PBE run on SnHf2TiO8 [No. 156] (remark: doubtful: it includes the strain energy of another functional's geometry) finished: ΔH_mix relative to SnHf3O8 (P3m1) and SnTi3O8 (P3m1) = -0.679 meV atom⁻¹